Q: What does PBEsol give for SrCu3(11-20) surface in R-3m (6.2 Å film)?
A: The DOS within ~0.2 eV of E_F is 0.386 states/eV per atom.

Q: What does HSE06+D3(BJ) give for TaPtSe5 in Cmcm (remark: doubtful: it includes the strain energy of another functional's geometry)?
A: The E_f is -0.58 eV atom⁻¹.

Task: estimate the r2SCAN result for Cd4SeSTe2 in I-4.
Answer: cell volume per atom 30.9 Å^3/atom

Task: estimate the HSE06 result for HgSe in Pmmn.
Answer: calculated smallest direct gap 0.326 eV
In experiments on HgSe (F-43m), the band gap is 0.0 eV (zero-gap material).

Task: estimate the HSE06 result for MgBe2Zn2S5(11-20) surface in R3m (5.5 Å film).
Answer: calculated smallest direct gap 3.639 eV

Task: estimate the rigid-ion Morse (force field) result for SrZnO2 in P3_121.
Answer: polycrystalline shear modulus in the Voigt-Reuss-Hill approximation 25.77 GPa, aggregate Young's modulus Y (VRH) 70.32 GPa, elastic modulus C11 131.7 GPa, elastic modulus C12 82.36 GPa, elastic modulus C13 64.42 GPa and elastic modulus C33 104.5 GPa

Task: estimate the PBEsol+DMFT result for vanadium substituting for tungsten in hR24-WB3 (12.5% V).
Answer: highest long-lived on-site d-electron moment in the paramagnetic (PM) phase 0.101 μ_B and maximum instantaneous local moment of a d shell 1.743 μ_B

Q: What does r2SCAN give for magnesium substituting for copper (6-fold site) in CuFeSe2 in P-42m (1 in 8) (remark: doubtful)?
A: The total spin moment per cell is 0.913 μ_B.